With rev-vdW-DF2//r2SCAN+rVV10, we obtain for MoO2Cl2 adsorbed on a full inhibitor layer of butylsilane (bound by SiH3(nBu) + H* → SiC4H11* + H2; 2.7 per nm²), less one molecule per cell, on a-Al2O3 with an OH site density of 7.2 sites/nm² (A = 1.11 nm² per cell) (remark: not checked against measurements; one patch of a glass that a learned potential made; the slab has a lower form) a molecular adsorption energy (negative if bound) of -0.57 eV.

With rev-vdW-DF2//r2SCAN+rVV10, we obtain for bis(ethylcyclopentadienyl)ruthenium adsorbed on a full inhibitor layer of butylphosphonic acid (bound by BuPO3H2 + OH* → PC4H10O3* + H2O; 3.4 per nm²) on model native oxide of Mo: a-MoO3, 4.1 OH nm⁻² (A = 1.46 nm² per cell) (remark: not checked against measurements; one patch of a glass that a learned potential made) a molecular adsorption energy (negative if bound) of -0.72 eV.

Calculations on hydridodimethylaluminium adsorbed on a-SiO2 with an OH site density of 4.1 sites/nm² (A = 1.45 nm² per cell) with ωB97M-V//r2SCAN+rVV10 (remark: not checked against measurements; one patch of a glass that a learned potential made; the slab has a lower form) yield a molecular adsorption energy (negative if bound) of -1.26 eV.

With ωB97M-V//r2SCAN+rVV10, we obtain for ZrCl4 adsorbed on a full inhibitor layer of aniline (bound by aniline + OH* → C6H6N* + H2O; 4.2 per nm²) on a-HfO2 with an OH site density of 6.7 sites/nm² (A = 1.19 nm² per cell) (remark: not checked against measurements; one patch of a glass that a learned potential made) a molecular adsorption energy (negative if bound) of -0.72 eV.

With optB88-vdW//r2SCAN+rVV10, we obtain for H2 adsorbed on a full inhibitor layer of iodoethane (bound by EtI → C2H5* + I*; 1.7 per nm²) on bare TiN(100) (1.78 nm² cell) (remark: r2SCAN+rVV10 missed its lab check on layers' densities and losses) a molecular adsorption energy (negative if bound) of -0.24 eV.

Calculations on bis(ethylcyclopentadienyl)ruthenium adsorbed on a full inhibitor layer of phenylphosphonic acid (bound by PhPO3H2 → PC6H6O3* + ½ H2; 1.9 per nm²) on bare ruthenium(0001) (A = 1.57 nm² per cell) with optB88-vdW//r2SCAN+rVV10 (remark: not checked against measurements) yield a molecular adsorption energy (negative if bound) of -1.25 eV.

With r2SCAN+rVV10, we obtain for bis(ethylcyclopentadienyl)ruthenium adsorbed on a full inhibitor layer of imidazole (bound by imidazole → C3H3N2* + ½ H2; 6.1 per nm²), less one molecule per cell, on bare copper(111) (A = 1.48 nm² per cell) (remark: not checked against measurements) a molecular adsorption energy (negative if bound) of -0.79 eV.

Calculations on H2 adsorbed on amorphous Ta2O5 with 4.7 OH per nm², carrying the product of O-H* + MoOCl4 → O-MoOCl3* + HCl (1.27 nm² cell) with r2SCAN+rVV10 (remark: not checked against measurements; one patch of a glass that a learned potential made; the precursor's own reaction is doubtful; the slab has a lower form) yield a molecular adsorption energy (negative if bound) of -0.08 eV.

Calculations on bis(ethylcyclopentadienyl)ruthenium adsorbed on a full inhibitor layer of aniline (bound by aniline + OH* → C6H6N* + H2O; 4.9 per nm²), less one molecule per cell, on ZnO(0001) (wurtzite, hydroxylated, bridging OH 5.6/nm²) (A = 1.44 nm² per cell) with optB88-vdW//r2SCAN+rVV10 (remark: not checked against measurements; the polar slab has an unscreened field) yield a molecular adsorption energy (negative if bound) of -0.89 eV.

With RPBE//r2SCAN+rVV10, we obtain for tetrakis(dimethylamido)hafnium adsorbed on clean TiC (100) facet (A = 1.21 nm² per cell) (remark: not checked against measurements) a molecular adsorption energy (negative if bound) of 0.76 eV.

Calculations on HfCl4 adsorbed on a full inhibitor layer of aniline (bound by aniline → C6H6N* + H*; 1.7 per nm²), less one molecule per cell, on clean RuO2 (110) facet (A = 1.18 nm² per cell) with optB88-vdW//r2SCAN+rVV10 (remark: not checked against measurements; its electronic state is in doubt; r2SCAN+rVV10's magnetism here may be an artefact) yield a molecular adsorption energy (negative if bound) of -3.40 eV.

Calculations on tricarbonyl(trimethylenemethane)ruthenium adsorbed on Si(100)(2×1) saturated with one OH/H pair per dimer (all OH on one side of the row) (A = 1.18 nm² per cell) with ωB97M-V//r2SCAN+rVV10 (remark: not checked against measurements) yield a molecular adsorption energy (negative if bound) of -0.61 eV.

With ωB97M-V//r2SCAN+rVV10, we obtain for Mo(CO)6 adsorbed on GaN(0001), with OH on three in four of the top Ga atoms and H2O on the rest (1.05 nm² cell) (remark: not checked against measurements; the polar slab has an unscreened field; the slab has a lower form) a molecular adsorption energy (negative if bound) of -0.43 eV.

Calculations on HfCl4 adsorbed on a full inhibitor layer of phenol (bound by phenol → C6H5O* + H*; 1.7 per nm²) on NH2/NH-terminated amorphous Si3N4 (4.3 NH2/nm², 4.3 NH/nm²) (A = 1.16 nm² per cell) with optB88-vdW//r2SCAN+rVV10 (remark: not checked against measurements; one patch of a glass that a learned potential made; the slab has a lower form) yield a molecular adsorption energy (negative if bound) of -1.95 eV.

Calculations on RuO4 adsorbed on bare WC(0001) with an outermost W layer (A = 0.88 nm² per cell) with RPBE//r2SCAN+rVV10 (remark: not checked against measurements; a bond of the adsorbed molecule is much longer than in the gas; a lower, reacted state exists) yield a molecular adsorption energy (negative if bound) of -5.34 eV.

Calculations on MoCl5 adsorbed on a full inhibitor layer of (dimethylamino)dimethyl(3,3,3-trifluoropropyl)silane (bound by SiMe2(C2H4CF3)(NMe2) → SiC7H15NF3* + ½ H2; 2.0 per nm²) on bare molybdenum(110) (A = 1.54 nm² per cell) with optB88-vdW//r2SCAN+rVV10 (remark: not checked against measurements; the adsorbed precursor is ionized, so this holds only at about one per cell) yield a molecular adsorption energy (negative if bound) of -2.00 eV.

With optB88-vdW//r2SCAN+rVV10, we obtain for bis(ethylcyclopentadienyl)ruthenium adsorbed on a full inhibitor layer of aniline (bound by aniline → C6H6N* + ½ H2; 3.0 per nm²) on bare rhodium(111) (A = 0.99 nm² per cell) (remark: not checked against measurements; crowded by its periodic images; its electronic state is in doubt; r2SCAN+rVV10's magnetism here may be an artefact) a molecular adsorption energy (negative if bound) of -1.43 eV.

Calculations on H2 adsorbed on amorphous TiO2 surface with 4.1 OH per nm², after ligand-exchange chemisorption O-H* + Ru(dmpd)2 → O-Ru(dmpd)* + Hdmpd (A = 1.46 nm² per cell) with HSE06-D3(BJ)//r2SCAN+rVV10 (remark: not checked against measurements; one patch of a glass that a learned potential made; the precursor's own reaction is doubtful) yield a molecular adsorption energy (negative if bound) of -0.54 eV.

With optB88-vdW//r2SCAN+rVV10, we obtain for H2 adsorbed on Cu2O(100) with 5.6 bridging OH per nm² (a model of copper's native oxide), carrying the product of O-H* + Ru(dmpd)2 → O-Ru(dmpd)* + Hdmpd (A = 1.43 nm² per cell) (remark: not checked against measurements; a bond of the adsorbed molecule is much longer than in the gas; the precursor's own reaction is doubtful; the reference surface relaxed to a lower form) a molecular adsorption energy (negative if bound) of -0.06 eV.

Calculations on HfCl4 adsorbed on a full inhibitor layer of aniline (bound by aniline + OH* → C6H6N* + H2O; 3.3 per nm²), less one molecule per cell, on hydroxylated (0001) surface of hexagonal La2O3 with 10.0 OH groups per nm² (A = 1.20 nm² per cell) with optB88-vdW//r2SCAN+rVV10 (remark: not checked against measurements; the slab has a lower form; the surface has many forms, and lower ones may exist) yield a molecular adsorption energy (negative if bound) of -1.75 eV.

With r2SCAN+rVV10, we obtain for (benzene)(1,3-cyclohexadiene)ruthenium adsorbed on bare cubic-phase TaN(100) with a distortion (A = 1.54 nm² per cell) (remark: not checked against measurements; a structure isn't fully relaxed; crowded by its periodic images; the adsorbed molecule has a nearly broken bond; the ideal slab's distortion is peculiar to this cell) a molecular adsorption energy (negative if bound) of -3.41 eV.

Calculations on tricarbonyl(cycloheptatriene)molybdenum adsorbed on a full inhibitor layer of ethanol (bound by EtOH → C2H5O* + ½ H2; 6.7 per nm²), less one molecule per cell, on bare tungsten(110) (A = 1.48 nm² per cell) with rev-vdW-DF2//r2SCAN+rVV10 (remark: not checked against measurements; it binds more strongly between the inhibitors; the reference layer relaxed to a lower form) yield a molecular adsorption energy (negative if bound) of -0.33 eV.

With optB88-vdW//r2SCAN+rVV10, we obtain for MoF6 adsorbed on Si0.5Ge0.5(100)-(2×1) with the dangling bond of each dimer atom saturated by one H (A = 1.22 nm² per cell) (remark: not checked against measurements; an electron probably moves on adsorption; one random arrangement of the alloy) a molecular adsorption energy (negative if bound) of -0.76 eV.

Calculations on H2O adsorbed on a full inhibitor layer of 3-hexyne (bound by hexyne → C6H9* + ½ H2; 3.4 per nm²) on bare Co(0001) (1.47 nm² cell) with RPBE//r2SCAN+rVV10 (remark: r2SCAN+rVV10 missed its lab check on layers' densities and losses) yield a molecular adsorption energy (negative if bound) of 0.08 eV.

Calculations on MoO2Cl2 adsorbed on a full inhibitor layer of butanethiol (bound by BuSH + OH* → C4H9S* + H2O; 3.0 per nm²) on hydroxylated monoclinic ZrO2(-111), with 4.5 bridging OH per nm² (1.33 nm² cell) with optB88-vdW//r2SCAN+rVV10 (remark: not checked against measurements) yield a molecular adsorption energy (negative if bound) of -2.03 eV.